Q: What does r2SCAN meta-GGA give for ordered In0.25Al0.75Sb in P-43m?
A: The lowest optical phonon at the zone centre (negative if imaginary) is 54.29 cm⁻¹, the mean lattice thermal conductivity at 300 K is 22.03 W/(m K) and the mean lattice thermal conductivity at 300 K with a single isotope of each element is 22.37 W/(m K).

Q: What does rev-vdW-DF2 give for ordered LiTlS0.5Te1.5 in C2 (ε_biax = +1% in the (001) plane)?
A: The lowest optical phonon at the zone centre (negative if imaginary) is 38.19 cm⁻¹.